DFT results

At the r²SCAN level, Ag on Si's site in 4H-SiC (space group P63mc) (4H polytype, hexagonal (h) Si site, charge -1, 2 unpaired electrons) (remark: rough, as its electronic state depends on the k-points; the force constants are rough; sensitive to a small gap between the defect's levels) shows an on-site IFC of Ag (softest axis) of 10.4 eV/Å², an on-site force constant of Ag along the intermediate principal axis of 11.1 eV/Å² and an on-site force constant of Ag along the stiffest direction of 13.4 eV/Å².